Formula	Symmetry	Functional	Result
Ba2Ti2O5	Pmmm	r²SCAN+U	nearest-neighbour bond length d(Ti–O) 1.97 Å; nearest-neighbour bond length d(Ba–O) 2.79 Å
Y2As	Pnma	r²SCAN+rVV10	magnetization M 0.0 μB/atom
SrMgRu2O8	P-3m1	r2SCAN	formation enthalpy -1.6 eV atom⁻¹
BaIn2P2	P21/c	r²SCAN+rVV10	nearest-neighbour bond length d(In–P) 2.58 Å; nearest-neighbour bond length d(Ba–P) 3.19 Å
Ti5ZnSb2	I4/mcm	r2SCAN	Ti–Ti nearest-neighbor distance 2.59 Å; Zn–Zn nearest-neighbor distance 2.59 Å; nearest-neighbour bond length d(Ti–Zn) 2.73 Å; nearest-neighbour bond length d(Ti–Sb) 2.74 Å
CdSbI	P21/m	r²SCAN+rVV10	elastic modulus c11 36.7 GPa; elastic modulus c12 3.5 GPa; elastic modulus c13 8.7 GPa; elastic modulus c22 46.3 GPa; elastic modulus c23 13.0 GPa; elastic modulus c33 16.7 GPa
CdIrBr6	C2/m	r²SCAN+rVV10	computed min. direct gap 0.21 eV
NaCaPuF6	P3	r2SCAN	Pu-projected spin moment magnitude from a calculation with spin-orbit coupling 4.29 Bohr magnetons
Ti3Fe2In	P4/mmm	r2SCAN	mean sphere-integrated spin moment per Fe atom 1.96 Bohr magnetons
V(SO4)F	P-1	r²SCAN+U	B/G 1.53; P-wave velocity VP 5.80 km/s; vt 3.43 km/s; Debye velocity 3.80 km/s; Debye temperature (ΘD) 492 K; theoretical minimum κL 1.3 W/m·K
VPdPt	Imm2	r2SCAN	density of states at the Fermi energy including spin-orbit interaction 0.54 per eV per atom
HgGeSe	Pmn21	r²SCAN+rVV10 shifted to the HSE06 gap	zero-frequency electronic refractive index 3.73; optical dielectric constant 13.9; real part of the complex refractive index at 589 nm 5.16; birefringence Δn at long wavelengths 0.345; Δn at 589 nm 0.454; E_onset (direct absorption, α = 1/μm) 1.31 eV